| crystal | space group | system | theory | remark | result |
|---|---|---|---|---|---|
| CoP<sub>2</sub>O<sub>7</sub> | C2, #5 | N<sub>O</sub> center (site 1 of 4), 1 of 21 replaced | hybrid DFT (HSE06) | - | calculated HOMO-LUMO gap 1.625 eV; cell spin magnetic moment 4 μB; largest on-site spin moment 0.991 μB |
| CdHg<sub>2</sub>S<sub>3</sub> | Imm2, #44 | - | hybrid DFT (HSE06) | - | ΔH<sub>f</sub> -0.43 eV atom⁻¹ |
| FeRh<sub>2</sub>Ge | - | (100)-oriented film, thickness t ≈ 8 Å (ordered-cell indices) | HSE12 | - | calculated band gap 0.00 eV |
| Ba<sub>2</sub>LaRh(100) surface | P4/nmm, #129 | d<sub>slab</sub> = 10.2 Å | PET-OMat-S (machine-learned potential) | - | surface formation energy 0.43 J/m² |
| Y<sub>4</sub>PdCu<sub>2</sub>Zn | R-3m, #166 | - | DFT-PBEsol | - | bulk elastic modulus 80 GPa |
| 4H-ZnS | P63mc | Zr substituting for Zn (site 2 of 2), 1 in 16 | PBEsol+SOC | doubtful: the moment doesn't fit the electron count, so bands are partly filled on this k-mesh | cell spin magnetic moment 1.893 μB; largest on-site spin moment 1.006 μB; maximum on-site orbital magnetic moment (absolute value) 0.068 μB |
| RbTiSe<sub>2</sub>(001) surface | C2/c, #15 | d<sub>slab</sub> = 11.0 Å | hybrid DFT (HSE06) | - | largest on-site spin moment 0.895 μB |
| lanthanum indium zinc telluride LaInZnTe3 | P21/m, #11 | - | vdW-DF2 | - | CBM effective mass 0.20 m₀ |
| Mg6RhAg | I4/mmm | - | hybrid DFT (HSE06) | doubtful: it includes the strain energy of another functional's geometry | ΔH<sub>f</sub> -0.24 eV atom⁻¹ |
| ZrNbMn2 | Fm-3m | W substituting for Nb, 1 in 8 | DFT-PBEsol | doubtful | cell spin magnetic moment 2.382 μB |
| FeTa2O6 | C2/m | - | hybrid DFT (HSE06) | - | net magnetization 0.44 μB/atom |
| ordered Hf<sub>0.6</sub>Zr<sub>0.4</sub>SSe | Cm, #8 | freestanding sheet, layer number N = 1 | HSE06+D3(BJ) | - | calculated minimum direct band gap 1.478 eV |
| Rh<sub>3</sub>NiGa<sub>2</sub>(110) surface | P4/mmm, #123 | d<sub>slab</sub> = 4.2 Å | hybrid DFT (HSE06) | doubtful | DOS within ~0.2 eV of E<sub>F</sub> 0.318 states/eV per atom |
| TiNiZnIn | F-43m, #216 | - | DFT (r2SCAN) | - | unit-cell parameter a 6.222 angstrom |
| La5Ir2Sn | Fmmm | neutral Sn interstitial, 32-atom cell, from the pure elements | N12 | doubtful: it includes the strain energy of another functional's geometry | defect formation enthalpy ΔH<sub>f</sub> -0.42 eV |
| Zr5Sb3P | P63/mcm | - | DFT (r2SCAN) | - | unit-cell parameter a 8.522 angstrom; lattice constant c 6.009 angstrom |
| CdSn3Te4 | P4/mmm | - | DFT (r2SCAN) | doubtful: the k-mesh, or the interpolation on it, may be too coarse | DOS within ~0.2 eV of E<sub>F</sub> 0.129 states/eV per atom |
| Ti<sub>2</sub>GeN | R-3m, #166 | V<sub>N</sub><sup>×</sup> center, 28 atoms per supercell | r2SCAN+rVV10 | - | DOS within ~0.4 eV of E<sub>F</sub> 0.640 states/eV per atom |
| TiCl<sub>2</sub> | R3m, #160 | freestanding sheet, number of layers: 3 | PET-MAD-S 1.6+D3(BJ) (machine-learned potential) | - | energy of cleavage 0.34 J/m² |
| Hg4Zn3Se2Te5 | Cm | Ga substituting for Hg (site 3 of 4), 1 in 12 | hybrid DFT (HSE06) | doubtful: it includes the strain energy of another functional's geometry | ΔE<sub>sub</sub> -0.02 eV |
| ordered Mg<sub>0.375</sub>Zn<sub>0.625</sub>S<sub>0.625</sub>Se<sub>0.375</sub> | P3m1, #156 | Te<sub>Se</sub> center (site 3 of 3), 1 of 12 replaced | DFT-PBEsol | - | calculated widest DOS gap near the Fermi level E<sub>F</sub> 1.248 eV; calculated HOMO-LUMO gap 1.248 eV |
| RhPt<sub>4</sub>Cu<sub>7</sub> | P-3m1, #164 | - | DFT-PBEsol | - | DOS within ~0.4 eV of E<sub>F</sub> 0.562 states/eV per atom; isotropic shear modulus μ (Hill approximation) 84.89 GPa; isotropic Young's modulus in the Voigt–Reuss–Hill (VRH) scheme 225.4 GPa; elastic modulus C<sub>11</sub> 373.8 GPa; elastic modulus C<sub>12</sub> 153.1 GPa; elastic modulus C<sub>13</sub> 142.7 GPa |
| ordered Pt<sub>2</sub>Ge<sub>0.2</sub>Si<sub>0.8</sub> | C2/m, #12 | - | DFT (r2SCAN) | - | ΔH<sub>f</sub> -0.70 eV atom⁻¹ |
| LaZn<sub>3</sub>Al(100) surface | I4mm, #107 | d<sub>slab</sub> = 6.5 Å | vdW-DF-cx | - | DOS within ~0.2 eV of E<sub>F</sub> 0.708 states/eV per atom |
| La<sub>2</sub>O | P4/mmm, #123 | P<sub>O</sub> center, 1 of 8 replaced | DFT (LDA) | doubtful: it includes the strain energy of another functional's geometry | ΔE<sub>sub</sub> 4.28 eV |
| beta′-Mg<sub>9</sub>Si<sub>5</sub> | - | In<sub>Mg</sub> center (4-fold site), 1 of 18 replaced | DFT (r2SCAN) | - | ΔE<sub>sub</sub> 0.88 eV |
| 211 MAX phase Nb<sub>2</sub>AlC | - | Cd<sub>Al</sub> center, 12.5% Cd-doped | r2SCAN+SOC | - | DOS within ~0.4 eV of E<sub>F</sub> 0.364 states/eV per atom |
| Cu3Au-type Pt<sub>3</sub>In | - | Fe<sub>In</sub> center, 1 of 8 replaced | DFT (r2SCAN) | - | unit-cell parameter a 3.999 angstrom; average nearest-neighbor distance at the 12-coordinate dopant site 2.771 angstrom; change in average atomic volume -1.121 % |
| cubic rubidium hexaiodopalladate(IV) | - | (111) slab, 19.1 Å slab | HSEsol | - | CBM depth below vacuum 5.41 eV |
| K<sub>2</sub>PuCl<sub>6</sub>(110) surface | C2/m, #12 | d<sub>slab</sub> = 17.6 Å | hybrid DFT (HSE06) | - | net magnetization 0.44 μB/atom |
| Ag<sub>2</sub>Cu<sub>3</sub>F<sub>8</sub>(110) surface | C2/m, #12 | d<sub>slab</sub> = 5.1 Å | PBEsol+U | doubtful: it includes the strain energy of another functional's geometry | surface formation energy 0.58 J/m² |
| TiNi2Cu | Pmmn | (001) surface, 13.1 Å film | HLE17 | - | electron work function 4.39 eV |